DFT-r2SCAN gives the Mo-Cr-Pt compound MoCrPt₆ in P4/mmm a density of states at the Fermi level with spin-orbit coupling of 0.74 per eV per atom.
DFT-r2SCAN predicts that Ba2CaPt9 in R-3m has a density of states at the Fermi level with spin-orbit coupling of 0.62 per eV per atom.
DFT-r2SCAN gives the iron nickel platinum nitride Fe₂NiPtN in P4/mmm a density of states at the Fermi level with spin-orbit coupling of 0.53 per eV per atom and a cohesive energy including spin-orbit coupling of 4.95 eV per atom.
DFT-r2SCAN predicts that the Ba-Sr-Au compound BaSr₂Au₉ in R3̄m has a density of states at the Fermi level with spin-orbit coupling of 0.44 per eV per atom.
DFT-r2SCAN gives platinum silicide in R3̄m a density of states at the Fermi level with spin-orbit coupling of 0.28 per eV per atom and a cohesive energy including spin-orbit coupling of 5.51 eV per atom.
DFT-r2SCAN predicts that the palladium copper antimonide Pd₄CuSb in Cmmm has a density of states at the Fermi level with spin-orbit coupling of 0.41 per eV per atom.
DFT-r2SCAN predicts that the sodium calcium osmium oxide NaCa₂OsO₆ in P2₁/c has a density of states at the Fermi level with spin-orbit coupling of 0.14 per eV per atom and a cohesive energy including spin-orbit coupling of 5.19 eV per atom.
DFT-r2SCAN predicts that the Pd-Pt-Ag compound Pd₆PtAg₅ in Immm has a density of states at the Fermi level with spin-orbit coupling of 0.68 per eV per atom.